MgHf3Ir4 (space group R-3m) by r²SCAN → density of states at the Fermi level with spin-orbit coupling 0.65 per eV per atom, E_coh with spin-orbit coupling 6.59 eV/atom
AgCuZrTe3 (space group C2/m) by r2SCAN+rVV10 → elastic stiffness C11 94.2 GPa, elastic stiffness C12 26.8 GPa, elastic stiffness C13 25.9 GPa, elastic stiffness C22 83.2 GPa, elastic stiffness C23 26.3 GPa, elastic stiffness C33 63.0 GPa
tavorite-type LiAl(PO4)F by HSE06 → theoretical bandgap energy 8.14 eV
orthorhombic B4 Gd1 Re1 (space group No. 55) by r²SCAN → magnetization M 0.00 μ_B/atom
triclinic O8 S2 V1 (space group No. 1) by HSE06 → theoretical bandgap energy 2.40 eV
Ni5Rh6Ir (space group Cmmm) by r²SCAN → n(Ni 3d) per atom summed over filled states 8.7, centroid of the occupied Ni 3d PDOS (EF = 0) -2.26 eV, n(Rh 4d) per atom summed over filled states 8.3, centroid of the occupied Rh 4d PDOS (EF = 0) -3.06 eV, n(Ir 5d) per atom summed over filled states 7.8, centroid of the occupied Ir 5d PDOS (EF = 0) -3.75 eV
Bi2MoO6 (space group Pbca) by r²SCAN → magnitude of CQ(Mo) 8.06 MHz, highest ν_NQR(Mo) 2.41 MHz
hexagonal Al6 Mn1 Si2 (space group No. 189) by r²SCAN → modulus of rigidity (G) 51.8 GPa, E 131 GPa, Poisson's ratio σ 0.26, mass density 3.27 g/cm3, bulk modulus under hydrostatic loading 88.9 GPa, Ranganathan–Ostoja-Starzewski anisotropy index 0.21
orthorhombic B6 Nb1 Ti2 V2 (space group No. 65) by r²SCAN → resistivity × MFP, worst axis 30.3 ×10⁻¹⁶ Ω m²
Zr2ON2 (space group P1) by r²SCAN → energy offset between the first and second valence bands 0.13 eV
triclinic C11H8ClN3O (space group No. 2) by r2SCAN+rVV10 shifted to the HSE06 gap → direct absorption edge (α = 1 μm⁻¹) 3.45 eV, theoretical absorption onset energy minus bandgap 0.05 eV, direct absorption edge (α = 10 μm⁻¹) 3.59 eV, absorption coefficient at 589 nm from direct transitions 0.00 per μm, ideal PCE at 0.5 μm absorber thickness (direct transitions only) 1.4 %
PrBi (space group Fm-3m) by r2SCAN+rVV10 (remark: metallic, and in good metals electrons carry most of the heat) → bulk/shear modulus ratio 1.68, longitudinal sound velocity vL 3.46 km s⁻¹, shear-wave speed cs 1.99 km s⁻¹, mean sound velocity vm 2.21 km s⁻¹, Debye temperature 202 K, κL,min 0.39 W/(m·K)
monoclinic B2 Co1 F8 (space group No. 15) by r2SCAN+U+rVV10 → average Bader volume of Co 10.1 Å3, average Bader volume of B 1.0 Å3, average Bader volume of F 14.0 Å3
orthorhombic Fe1 Si1 Ti1 (space group No. 62) by r²SCAN → saturation magnetisation μ_0M_s 0.58 T, spin polarisation at the Fermi level -48 %
MgRuZn6 (space group C2/m) by r²SCAN → plasma frequency 3.95 eV, vF,rms 5.69 ×10⁵ m/s, ρ·λ 18.8 ×10⁻¹⁶ Ω m², plasma frequency along the direction where it is lowest 3.28 eV, Drude plasma energy (maximum over directions) 4.70 eV, ρλ along the most favorable axis 13.5 ×10⁻¹⁶ Ω m²
C1b MnAuSb by r²SCAN → n(Sb 5p) per atom summed over filled states 3.8, centroid of the occupied Sb 5p PDOS (EF = 0) -3.38 eV
monoclinic F4 In2 Zn1 (space group No. 11) by r2SCAN+rVV10 → average Bader volume of Zn 10.7 Å3, average Bader volume of In 24.5 Å3, average Bader volume of F 13.8 Å3
tetragonal Co1 Fe1 Sb2 Ti2 (space group No. 115) by r²SCAN → n(Ti 3d) per atom summed over filled states 2.9, centroid of the occupied Ti 3d PDOS (EF = 0) -1.76 eV, n(Fe 3d) per atom summed over filled states 6.9, centroid of the occupied Fe 3d PDOS (EF = 0) -2.15 eV, n(Co 3d) per atom summed over filled states 8.1, centroid of the occupied Co 3d PDOS (EF = 0) -1.66 eV
monoclinic Fe1 Ti1 V4 (space group No. 12) by r²SCAN → ΔEf -0.02 eV/atom
tetragonal Ge2 Pd9 Sr1 (space group No. 141) by r²SCAN → plasma frequency 3.10 eV, vF,rms 4.00 ×10⁵ m/s, ρ·λ 21.9 ×10⁻¹⁶ Ω m², plasma frequency along the direction where it is lowest 3.02 eV, Drude plasma energy (maximum over directions) 3.26 eV, ρλ along the most favorable axis 20.3 ×10⁻¹⁶ Ω m²
monoclinic Cr1 O8 P2 (space group No. 15) by r²SCAN → magnetic moment at the Cr site 1.75 μB
monoclinic Ce3 N6 Pr2 Tb1 (space group No. 12) by HSE06 (remark: 4f moments left out) → magnitude of the largest Ce magnetic moment within atomic spheres 0.78 μB
orthorhombic Bi1 Cr1 O3 (space group No. 62) by r2SCAN+U → elastic stiffness C11 272 GPa, elastic stiffness C12 121 GPa, elastic stiffness C13 156 GPa, elastic stiffness C22 331 GPa, elastic stiffness C23 133 GPa, elastic stiffness C33 300 GPa
tetragonal Pd5 Sc1 Zn2 (space group No. 139) by r²SCAN → ε′(633 nm) 3.8, ε2 at 633 nm 22